First-principles data

SrBiSe₂F in P4/nmm / r2SCAN+rVV10 / principal component of the electric field gradient at the strontium site 3.80 ×10²¹ V/m² / asymmetry parameter of the electric field gradient at Sr 0.00 / absolute value of the nuclear quadrupole coupling constant of strontium 28.0 MHz / maximum strontium nuclear quadrupole resonance (NQR) frequency 4.67 MHz / principal component of the electric field gradient at the bismuth site -47.0 ×10²¹ V/m² / asymmetry parameter of the electric field gradient at Bi 0.00
La₂AgInSe₅ in Cmc2₁ / r2SCAN + spin-orbit coupling / spin splitting ΔEVB 10 meV / valence-band linear Rashba/Dresselhaus spin-splitting coefficient 0.35 eV Å / spin-splitting energy ΔE (CB) 0.00 meV / conduction-band spin-splitting constant α 0.15 eV Å
BaSb3 in C2/m / r2SCAN+rVV10 / resistivity–mean free path product along the worst axis 309 ×10⁻¹⁶ Ω m²
Ba₂ZrTe₄ in P2₁/m / r2SCAN+rVV10 / mean atomic volume 40 Å³ per atom
PbMn(SO4)2 in P43212 / r2SCAN+U / modulus of elasticity in shear 29.6 GPa / E-modulus 77.9 GPa / Poisson ratio 0.32 / density 4.76 g/cm3 / bulk modulus 71.6 GPa / A^U 0.80
K2(SH)(SeH) in Pm / r2SCAN meta-GGA / effective electron mass at 19° to the [101̄] direction 0.37 m_e / electron m* (∥ b) 0.40 m_e / effective electron mass at 5° to the [101] direction 0.51 m_e
SrSb3Se6 in P21/m / r2SCAN+rVV10 / 5s orbital population per Sb atom (occupied states) 1.9 / occupied Sb 5s band center relative to the Fermi level -8.59 eV / 5p orbital population per Sb atom (occupied states) 2.5 / 4p orbital population per Se atom (occupied states) 4.6 / occupied Se 4p band center relative to the Fermi level -2.48 eV
CuAu₂Sn₄ in C2/m / r2SCAN meta-GGA / elastic stiffness constant C44 16.1 GPa / elastic stiffness constant C55 23.1 GPa / elastic stiffness constant C66 44.9 GPa / elastic stiffness constant C15 2.5 GPa / elastic stiffness constant C25 -5.6 GPa / elastic stiffness constant C35 9.8 GPa
CeGa6 in P4/nbm / r2SCAN meta-GGA / CIE L* 82 / a* coordinate in CIELAB color space -1 / color parameter b* -1 / CIELAB chroma 2
FrAuS₂ in Cmcm / r2SCAN+rVV10 / electron DOS effective mass 1.9 m_e / Nc at 300 K 6.4e+19 cm^-3 / energy separation to the next conduction band 0.00 eV / hole effective mass mp* 1.3 m_e / hole DOS effective mass 3.3 m_e / effective density of states at the valence band edge at 300 K 1.5e+20 cm^-3
Sr₃Pd₄Zn₄ in Immm / r2SCAN meta-GGA / heat of formation -0.6 eV atom⁻¹
Ca₆Mg₃Al in P2₁/m / r2SCAN meta-GGA / K0 24 GPa
RbBaNpS₄ in I4mm / r2SCAN+rVV10 / heat of formation -1.8 eV atom⁻¹
Ni₂SnSe₃ in R3̄m / r2SCAN+rVV10 / resistivity–mean free path product along the worst axis 20.3 ×10⁻¹⁶ Ω m²
double perovskite NaLa₂IrO₆ / r2SCAN meta-GGA / mean atomic spin moment of iridium including its induced spin density 2 Bohr magnetons
LaNi₉Si₂ in I4₁/amd / r2SCAN meta-GGA / N(EF) 0.54 per eV per atom